Computed values

According to DFT-r2SCAN, Ag7Cd (space group Fmmm) (fixed Ag7In cell) has a Debye temperature (elastic) of 211.7 K. At the DFT-PBEsol level, LuC2 (space group C2/m) shows a Debye temperature (elastic) of 384.2 K. At the DFT-HSE06 level, Zr2GaB (space group R-3m) shows a Debye temperature (elastic) of 387.7 K. At the DFT-r2SCAN level, BiO2 (space group C2/c) shows a Debye temperature (elastic) of 303.8 K.